According to r²SCAN+rVV10, trigonal Y<sub>3</sub>TeSe<sub>2</sub> in No. 164 has an absorptive part of the interband relative permittivity at 3 eV of 1.6 and an absorptive part of the interband relative permittivity at 5 eV of 7.0.